Simulation summary

formula & space group & case & functional & remark & result \\
\hline
near-interfacial nitrogen vacancy in the Si$_3$N$_4$/GaN(1$\bar{1}$00) system & - & 1.6 Å into the GaN from interface 2, at a site bonded to 4 Ga, Fermi level at the VBM of GaN, against N2 molecules & HISS & one site in one model; not checked against measurements & E$_{form}$(q = +2) -0.37 eV; E$_{form}$(q = +1) 0.74 eV; E$_{form}$(q = 0) 4.12 eV; E$_{form}$(q = -1) 7.51 eV; E$_{form}$(q = -2) 12.15 eV \\
cubic Ga$_3$AlP$_4$ & P$\bar{4}$3m, #215 & Ru-on-Al substitution, alloy with ordered site occupancies & DD-RSH-CAM & - & nearest-neighbor Ru-P distance (charge state -2) 2.32 Å; distance of the Ru atom from the lattice site, charge -2 0.01 Å \\
4H-SiC(0001) surface with each topmost Si atom terminated by one H atom & - & etch step (*C)3Si• + CH3F(g) → (*C)3SiF + CH3(g) (the dangling bond taking F from CH3F), in-plane cell area of 0.98 nm² & transition-state theory on RPBE//r²SCAN+rVV10 & r2SCAN+rVV10 missed its lab check on barriers; a barrierless path may exist; on the hexagonally stacked one of this polytype's two terraces; semilocal DFT tends to lower or remove radicals' barriers & base-10 logarithm of the reaction rate in s⁻¹ per unoccupied site, starting from the gaseous reactant at 1 Torr and 25 °C -8.2; base-10 logarithm of the reaction rate in s⁻¹ per unoccupied site, starting from the gaseous reactant at 1 Torr and 250 °C -3.0; base-10 logarithm of the reaction rate in s⁻¹ per unoccupied site, starting from the gaseous reactant at 1 Torr and 600 °C 0.0 \\
WO$_3$ (amorphous) & - & one H2 molecule & PBE0-D3(BJ) on r²SCAN+rVV10 geometries & not checked against measurements; a learned potential made the glass; its cells are open ones, with large voids; in some cells a lower path may be missing, or the top is approximate, as no saddle converged & median permeation barrier over 3 cells (highest point on the lowest-barrier path through the glass, relative to the free gas) -0.07 eV \\